Compound	Space group	System	Functional	Remark	Result	experiment
monoclinic Ga$_{2}$In$_{2}$AsSb$_{3}$	Cm	-	PBEsol	-	mean distance from In to its 4 nearest neighbours 2.750 Å	-
hexagonal GeO$_{2}$	P6$_{4}$22	-	PBEsol	-	formation energy -1.63 eV/atom	GeO2 (hexagonal, P3121): formation enthalpy -132.58 kcal/mol, or -1.9164 eV/atom (298 K, fluorine bomb calorimetry)
In3Al5N8	Pm	Ti substituting for In (site 1 of 3), 1 in 6	PBEsol	doubtful	net spin moment of the cell 0.493 μB; largest spin moment on one atom 0.258 μB	-
beta-Sn	I41/amd	(100) surface, 17.5 Å film	LDA	doubtful: it includes the strain energy of another functional's geometry	surface energy 0.62 J/m2	Sn (I41/amd): mean surface energy 0.685 J/m² (solid-vapour, at the melting point)
tetragonal FeCo$_{3}$PtNi$_{3}$	P$\bar{4}$m2	substitutional manganese impurity at the cobalt site (next to 4 Co, 4 Ni and 4 Pt), 1 out of 12	PBEsol	-	substitution energy -0.07 eV	-
(100)-oriented orthorhombic RuB$_{2}$ surface	-	7.1 Å thick film	PBEsol	-	density of states within about 0.2 eV of the Fermi level 0.294 states/eV per atom	-
(11$\bar{2}$0)-oriented trigonal In$_{2}$GaPAs$_{2}$ surface	P3m1	8.4 Å thick film	HSE06	-	ionization potential 5.45 eV	-
tetragonal NbP	I4$_{1}$md	substitutional zirconium impurity at the niobium site, 1 out of 18	PET-OMAD-S (machine-learned potential)	-	substitution energy -0.38 eV	-